DFT results

K₄W₂OCl₁₀ in Fmmm, Se_Cl (3-fold site), 1 in 20 | HSEsol (remark: doubtful: the cells may differ in a second way, such as a distortion that only some of them made, so their differences needn't come from the stated change) | electronic DOS in a window of about ±0.4 eV centered on the Fermi energy: 0.256 states/eV per atom
Ga6P4AsSb in P3m1 | HSEsol | theoretical largest E_g near the Fermi energy: 0.538 eV | theoretical energy separation between the highest filled and lowest empty states: 0.538 eV
Hf2N in P-3m1, (11-20) surface, 14.4 Å film | DFT-HSE06 (remark: doubtful: it includes the strain energy of another functional's geometry) | E_surf: 2.33 J/m2
Ag₄CuAl₃ in P2/m, neutral Va_Al (next to 8 Ag and 4 Al), 32-atom cell | DFT-HSE06 | electronic DOS in a window of about ±0.4 eV centered on the Fermi energy: 0.234 states/eV per atom
LuScGe₂ in Pm | DFT (LDA) | electronic DOS in a window of about ±0.4 eV centered on the Fermi energy: 0.500 states/eV per atom
Na₅HClF₃ in Cm | DFT-PBEsol (remark: doubtful) | reciprocal of the direction-averaged inverse hole effective mass: 3.394 m₀
BaGaAl (100) in P4/nmm, 6.7 Å film | DFT-r2SCAN | E_surf: 0.74 J/m2
Al2SiO5 in Pnnm, Pb substituting for Al (5-fold site), 1 in 8 | DFT-HSE06 | lattice parameter a: 8.238 angstrom | unit-cell edge length b: 8.121 angstrom | cell length c: 5.614 angstrom | mean distance between the dopant and its 5 nearest neighbours: 2.181 angstrom | relative variation of the volume per atom: 9.735 %
Sr₄CdCuP₂As₂ in Cm | DFT-r2SCAN | density ρ: 4.492 g/cm3 | ⟨d_NN⟩: 2.723 angstrom | lattice parameter a: 16.81 angstrom | unit-cell edge length b: 4.240 angstrom | cell length c: 7.685 angstrom | β angle of the conventional unit cell: 94.85 degrees
In4P3Sb in P1, Se substituting for Sb (site 1 of 2), 1 in 4 | mBEEF (remark: doubtful: it includes the strain energy of another functional's geometry) | energy of substitution: -0.28 eV
ScAl2Si in I-4m2 | PET-MAD-S 1.6 (machine-learned potential) | c44: 74.95 GPa | isotropic Poisson ratio (VRH): 0.193 | aggregate compressional wave velocity V_P: 7.575 km/s | shear sound speed (polycrystalline): 4.672 km/s | elastic Debye temperature θ_D: 602.6 K
Ag₂ZnAlTe₄ in I4̄, In_Al, 1 in 4 | r2SCAN+SOC | electronic DOS in a window of about ±0.4 eV centered on the Fermi energy: 0.468 states/eV per atom
Mn₃Co₄Ga (100) in I4/mmm, 9.9 Å film | HSEsol | electronic DOS in a window of about ±0.2 eV centered on the Fermi energy: 0.253 states/eV per atom | electron spin polarization in an energy window around E_F: 0.02 % | largest single-site spin moment (m_max): 3.978 μ_B
InGaSe₃ (010) in Cc, 17.9 Å film | DFT-r2SCAN | E_surf: 0.36 J/m2
Cu2ZnSiS4 in Pc, Ge substituting for Si, 1 in 4 | DFT-HSE06 (remark: doubtful: it includes the strain energy of another functional's geometry) | energy of substitution: 0.97 eV
SnTaVS6 in Cm, sheet, 1 layer | MS-B86bl | electron spin polarization in an energy window around E_F: 85.51 % | largest single-site spin moment (m_max): 1.652 μ_B
NaSr₂InBr₆ in R3 | DSH | theoretical largest E_g near the Fermi energy: 5.347 eV | theoretical energy separation between the highest filled and lowest empty states: 5.347 eV
FeCo₂NiPd in P1̄ | SOGGA | electronic DOS in a window of about ±0.4 eV centered on the Fermi energy: 1.053 states/eV per atom | electron spin polarization in an energy window around E_F: -56.69 % | largest single-site spin moment (m_max): 2.605 μ_B
VRh2Pt in Ama2, neutral Rh vacancy (next to 2 Pt, 6 Rh and 4 V), 32-atom cell | DFT-r2SCAN | average outward movement of the atoms coordinating the defect site: -0.042 angstrom | largest host-atom relaxation distance: 0.084 angstrom
Mn₂Ga₂Ge in P3̄m1, neutral Geᵢ, 30-atom cell | DFT-r2SCAN | electronic DOS in a window of about ±0.4 eV centered on the Fermi energy: 0.415 states/eV per atom | electron spin polarization in an energy window around E_F: -20.99 % | total spin moment m_s of the cell: 28.11 μ_B | largest single-site spin moment (m_max): 3.271 μ_B
Ag2In2SiSe6 in Cc | DD-PBE0 | theoretical largest E_g near the Fermi energy: 1.412 eV | theoretical energy separation between the highest filled and lowest empty states: 1.412 eV [experimental value: optical gap 1.68 eV (single crystal, 300 K)]
MgSb₂F₈, neutral Va_F (site 3 of 3) in a sheet, 33-atom cell | r2SCAN+D3(BJ)-ATM (remark: doubtful) | conduction band minimum below the vacuum level: 3.57 eV
Zr₃GeO₈ in I4̄2m, Ir_Ge, 1 in 4 | DFT-r2SCAN | total spin moment m_s of the cell: 1 μ_B | largest single-site spin moment (m_max): 0.530 μ_B
Y2Co2Zn in P4/mbm, Ga substituting for Zn, 1 in 6 | HISS (remark: doubtful: it relaxed to a cell whose proportions differ from the given one's by over 8%) | electronic DOS in a window of about ±0.4 eV centered on the Fermi energy: 0.346 states/eV per atom | electron spin polarization in an energy window around E_F: 18.77 % | total spin moment m_s of the cell: 10.01 μ_B | largest single-site spin moment (m_max): 1.767 μ_B
MgZrGa₆ in P4/mmm, Hg_Ga (site 2 of 2), 1 in 24 | WC (remark: doubtful: it includes the strain energy of another functional's geometry) | energy of substitution: -0.16 eV
Hf2Ni4ZnGa in P-3m1 | DFT-HSE06 | electronic DOS in a window of about ±0.2 eV centered on the Fermi energy: 0.515 states/eV per atom
Sc₂InN₃ in P4/mmm, neutral Va_In, 48-atom cell | DFT-r2SCAN | theoretical largest E_g near the Fermi energy: 0.572 eV | theoretical energy separation between the highest filled and lowest empty states: 0.000 eV
Zr₅NbC₆ (010) in C2/m, 4.9 Å film | r2SCAN+SOC | vacuum work function: 3.26 eV
Nb3Mn7FeIn in P3m1 | DFT-r2SCAN | electronic DOS in a window of about ±0.4 eV centered on the Fermi energy: 1.177 states/eV per atom
Zr₅In (010) in Cmmm, 6.8 Å film | HISS | vacuum work function: 3.61 eV
Hf₅TaC₄N₂ in P3̄m1, neutral Va_N, 36-atom cell | DFT-PBEsol | electronic DOS in a window of about ±0.4 eV centered on the Fermi energy: 0.189 states/eV per atom
CaLa₂CBi in P4/mmm, neutral Va_Bi, 30-atom cell | DFT-PBEsol | electronic DOS in a window of about ±0.4 eV centered on the Fermi energy: 0.685 states/eV per atom